Calculated properties

[transition-state theory on r2SCAN+rVV10] pristine Ru(0001), reaction Ru(EtCp)2 → C14H17Ru* + H* (by C-H scission; Ru(EtCp)2 = bis(ethylcyclopentadienyl)ruthenium) at a full inhibitor layer of p-toluidine (bound by toluidine → C7H8N* + ½ H2; 1.9 per nm²), 1.57 nm² slab cell, gas phase at 10 Pa (remark: not checked against measurements; with estimated vibrations): Arrhenius activation energy of the surface reaction starting from the adsorbed state at 250 °C = 1.30 eV, log10 of the prefactor of the reaction from the adsorbed state in s⁻¹ at 250 °C = 12.8, log10 of the forward rate constant from the adsorbed state (s⁻¹) at 250 °C = 0.3, log10 of the back-reaction rate constant in s⁻¹ at 250 °C = 8.2, log10 of the fraction of impinging molecules that react at 250 °C = -10.6
[transition-state theory on optB88-vdW//r2SCAN+rVV10] TiN(111) surface with 1 ML of NH at the lattice positions of the next N layer, reaction Ru(dmbd)(CO)3 → Ru(dmbd)(CO)2* + CO (Ru(dmbd)(CO)3 = tricarbonyl(2,3-dimethylbutadiene)ruthenium), 0.93 nm² slab cell, gas phase at 10 Pa (remark: not checked against measurements; a product has no bond to the surface, and might desorb): Arrhenius-form activation energy for release of the gaseous product from the surface at 250 °C = 0.19 eV, log10(k_des/s⁻¹) of the gaseous product at 250 °C = 12.0
[transition-state theory on HSE06-D3(BJ)//r2SCAN+rVV10] hydroxylated monoclinic HfO2(-111), with 2.3 terminal OH and 2.3 bridging OH per nm², reaction C4H9S* + H* → BuSH at a full inhibitor layer of butanethiol (bound by BuSH + OH* → C4H9S* + H2O; 3.8 per nm²), 1.31 nm² cell (remark: r2SCAN+rVV10 missed its lab check on layers' densities and losses; the loss may only thin the layer; the saddle may be that of another motion): base-10 logarithm of the per-site net rate in s⁻¹ at 150 °C, assuming no competing reactions = -5.3, base-10 logarithm of the per-site net rate in s⁻¹ at 250 °C, assuming no competing reactions = -0.7, base-10 logarithm of the per-site net rate in s⁻¹ at 350 °C, assuming no competing reactions = 2.3, base-10 logarithm of the per-site net rate in s⁻¹ at 450 °C, assuming no competing reactions = 4.5
[transition-state theory on rev-vdW-DF2//r2SCAN+rVV10] a-SiO₂ slab with 4.1 surface OH per nm², reaction Ru(tmm)(CO)3 → Ru(tmm)(CO)2* + CO (Ru(tmm)(CO)3 = tricarbonyl(trimethylenemethane)ruthenium) at a full inhibitor layer of phenylphosphonic acid (bound by PhPO3H2 + OH* → PC6H6O3* + H2O; 3.4 per nm²), less one molecule per cell,, 1.45 nm² slab cell, gas phase at 10 Pa (remark: not checked against measurements; a higher saddle may lie on the way; an upper limit; from a constrained structure, not a true saddle; one patch of a glass that a learned potential made; the constraint may raise the top; the slab has a lower form; with estimated vibrations): log10 of the forward rate constant from the adsorbed state (s⁻¹) at 250 °C = -21.5
[transition-state theory on optB88-vdW//r2SCAN+rVV10] bare Ge(100), with buckled dimers (p(2×2)), reaction Si3H8 → SiH2(SiH3)* + SiH3*, 1.28 nm² cell, gas at 10 Pa (remark: r2SCAN+rVV10 missed its lab check on sticking probabilities; a lower path may exist; with estimated vibrations): base-10 logarithm of the per-site net rate in s⁻¹ at 150 °C, assuming no competing reactions = -4.6, base-10 logarithm of the per-site net rate in s⁻¹ at 250 °C, assuming no competing reactions = -3.9, base-10 logarithm of the per-site net rate in s⁻¹ at 350 °C, assuming no competing reactions = -3.4, base-10 logarithm of the per-site net rate in s⁻¹ at 450 °C, assuming no competing reactions = -3.0
[transition-state theory on rev-vdW-DF2//r2SCAN+rVV10] pristine NiAl(110), tetrakis(ethylmethylamido)hafnium adsorbed, 0.92 nm² slab cell, gas phase at 10 Pa (remark: not checked against measurements; crowded by its periodic images): base-10 logarithm of the equilibrium fractional coverage of the intact adsorbate at 250 °C, without reactions = -1.4
[r2SCAN+rVV10] bare C54-phase TiSi₂(001), reaction Hf(NMe2)4 → C8H23HfN4* + H* (by C-H scission; Hf(NMe2)4 = tetrakis(dimethylamido)hafnium) at a full inhibitor layer of butylphosphonic acid (bound by BuPO3H2 → PC4H10O3* + H*; 3.8 per nm²), supercell area of 1.57 nm² (remark: not checked against measurements; an unconfirmed saddle; the slab has a lower form): activation energy from the adsorbed state = 1.47 eV
[transition-state theory on rev-vdW-DF2//r2SCAN+rVV10] bare W(110), reaction [C4H10O3Si]H* + HfCp(NMe2)3 → [C4H10O3Si]Hf(C5H5)(NMe2)2* + HNMe2 (HfCp(NMe2)3 = (cyclopentadienyl)tris(dimethylamido)hafnium) at a full inhibitor layer of butyltrihydroxysilane (bound by Si(nBu)(OH)3 → SiC4H11O3* + ½ H2; 5.4 per nm²), less one molecule per cell,, 1.48 nm² cell, gas at 10 Pa (remark: not checked against measurements; a product has no bond to the surface, and might desorb; an unconfirmed saddle; the reference layer relaxed to a lower form; with estimated vibrations): log10 of the back-reaction rate constant in s⁻¹ at 250 °C = 7.9
[transition-state theory on rev-vdW-DF2//r2SCAN+rVV10] pristine Cu(111), reaction [C4H9S]* + HfCp(OMe)3 → OMe* + [C4H9S]Hf(C5H5)(OMe)2 (HfCp(OMe)3 = (cyclopentadienyl)trimethoxohafnium) at a full inhibitor layer of butanethiol (bound by BuSH → C4H9S* + ½ H2; 6.1 per nm²), less one molecule per cell,, 1.48 nm² slab cell, gas phase at 10 Pa (remark: not checked against measurements; from a constrained structure, not a true saddle; with estimated vibrations): Arrhenius activation energy of the surface reaction starting from the adsorbed state at 250 °C = 3.46 eV, log10 of the forward rate constant from the adsorbed state (s⁻¹) at 250 °C = -22.8, log10 of the fraction of impinging molecules that react at 250 °C = -35.8
[transition-state theory on HSE06-D3(BJ)//r2SCAN+rVV10] amorphous Al2O3 with 7.2 F per nm², reaction [C6H7N]* + HfCl4 → [C6H7N]·HfCl4 at a full inhibitor layer of aniline (bound by aniline → aniline*; 0.9 per nm²), 1.11 nm² cell, gas at 10 Pa (remark: not checked against measurements; no saddle was found; one patch of a glass that a learned potential made; the products lie above the transition state; the slab has a lower form; with estimated vibrations): base-10 logarithm of the per-site net rate in s⁻¹ at 150 °C, assuming no competing reactions = -11.9, base-10 logarithm of the per-site net rate in s⁻¹ at 250 °C, assuming no competing reactions = -6.4, base-10 logarithm of the per-site net rate in s⁻¹ at 350 °C, assuming no competing reactions = -4.4
[r2SCAN+rVV10] (0001) surface of wurtzite CoO bearing 5.7 bridging OH groups per square nanometre, representing cobalt native oxide, reaction Ru(cymene)(chd) → C16H21Ru* + H* (by C-H scission, and then H2O leaves to the gas, taking the surface's OH with it; Ru(cymene)(chd) = (1,3-cyclohexadiene)(p-cymene)ruthenium), supercell area of 1.40 nm² (remark: this method missed its lab check on barriers; a lower path may exist): activation energy from the adsorbed state = 1.29 eV, E_TS relative to the separated reactants = 0.03 eV
[transition-state theory on r2SCAN+rVV10] β-Si3N4(0001) with 6.0 OH and 6.0 NH per nm², carrying the product of O-H* + Mo(NtBu)2(NMe2)2 → O-Mo(NtBu)2(NMe2)* + HNMe2, reaction Mo(NtBu)2(NMe2)* + H2 → MoH(NtBu)2* + HNMe2, 1.50 nm² slab cell, gas phase at 10 Pa (remark: not checked against measurements; the adsorbed and transition states count from slightly different forms of the surface; the precursor's own reaction is doubtful; the reference surface relaxed to a lower form; the slab has a lower form): base-10 logarithm of the per-site net rate in s⁻¹ at 150 °C, assuming no competing reactions = -14.1, base-10 logarithm of the per-site net rate in s⁻¹ at 250 °C, assuming no competing reactions = -10.9, base-10 logarithm of the per-site net rate in s⁻¹ at 350 °C, assuming no competing reactions = -8.7, base-10 logarithm of the per-site net rate in s⁻¹ at 450 °C, assuming no competing reactions = -7.2
[transition-state theory on optB88-vdW//r2SCAN+rVV10] Si(100)-(2×1), with one H on each dimer atom, carrying the product of Si-H* + Ru(dmpd)2 → Si-Ru(dmpd)* + Hdmpd (with further changes of bonds), reaction RuH(dmpd)* + H2 → RuH2* + Hdmpd, 1.18 nm² slab cell, gas phase at 10 Pa (remark: not checked against measurements; a higher saddle may lie on the way; includes a rearrangement of the surface; other bonds change too; the precursor's own reaction is doubtful; the product can fall back, so it assumes a further step that takes 1 s): base-10 logarithm of the per-site net rate in s⁻¹ at 150 °C, assuming no competing reactions = -11.6, base-10 logarithm of the per-site net rate in s⁻¹ at 250 °C, assuming no competing reactions = -8.1, base-10 logarithm of the per-site net rate in s⁻¹ at 350 °C, assuming no competing reactions = -5.4, base-10 logarithm of the per-site net rate in s⁻¹ at 450 °C, assuming no competing reactions = -3.4
[transition-state theory on rev-vdW-DF2//r2SCAN+rVV10] disordered RuO₂ layer on Ru(0001), with 3.8 OH per nm² (a model of ruthenium's native oxide), reaction C3H9OSi* + H2O → C3H10OSi + OH* at a full inhibitor layer of (dimethylamino)trimethylsilane (bound by SiMe3(NMe2) + H* → SiC3H9* + C2H7N; 2.5 per nm²), 1.57 nm² slab cell, gas phase at 10 Pa (remark: r2SCAN+rVV10 missed its lab check on layers' densities and losses; a higher saddle may lie on the way; its electronic state is in doubt; one patch of a glass that a learned potential made): Arrhenius activation energy of the surface reaction starting from the adsorbed state at 250 °C = 1.07 eV, log10 of the forward rate constant from the adsorbed state (s⁻¹) at 250 °C = 2.6, log10 of the fraction of impinging molecules that react at 250 °C = -8.1
[transition-state theory on optB88-vdW//r2SCAN+rVV10] pristine Rh(111), reaction [C4H9S]* + HfCl4 → Cl* + [C4H9S]HfCl3 at a full inhibitor layer of butanethiol (bound by BuSH → C4H9S* + ½ H2; 7.0 per nm²), 0.99 nm² slab cell, gas phase at 10 Pa (remark: not checked against measurements; an inhibitor lifts off the surface, over an unknown barrier; from a constrained structure, not a true saddle; its electronic state is in doubt; r2SCAN+rVV10's magnetism here may be an artefact; the final products' energy is unknown; with estimated vibrations): base-10 logarithm of the per-site net rate in s⁻¹ at 150 °C, assuming no competing reactions = -39.0, base-10 logarithm of the per-site net rate in s⁻¹ at 250 °C, assuming no competing reactions = -31.7, base-10 logarithm of the per-site net rate in s⁻¹ at 350 °C, assuming no competing reactions = -26.7
[transition-state theory on optB88-vdW//r2SCAN+rVV10] amorphous WO3 with 4.1 OH per nm² (a model of tungsten's native oxide), carrying the product of O-H* + Ru(dmbd)(CO)3 → O-Ru(CO)3(dmbd·H)*, reaction Ru(CO)3(dmbd·H)* + H2 → RuH(CO)3(dmbd·H)* + H* (with that H on an atom that held the fragment), 1.46 nm² cell, gas at 10 Pa (remark: not checked against measurements; a by-product's leaving isn't counted; a product has no bond to the surface, and might desorb; an unconfirmed saddle; one patch of a glass that a learned potential made; other bonds change too; the product can fall back, so it assumes a further step that takes 1 s; with estimated vibrations): base-10 logarithm of the per-site net rate in s⁻¹ at 150 °C, assuming no competing reactions = -10.9, base-10 logarithm of the per-site net rate in s⁻¹ at 250 °C, assuming no competing reactions = -10.7, base-10 logarithm of the per-site net rate in s⁻¹ at 350 °C, assuming no competing reactions = -10.6, base-10 logarithm of the per-site net rate in s⁻¹ at 450 °C, assuming no competing reactions = -10.6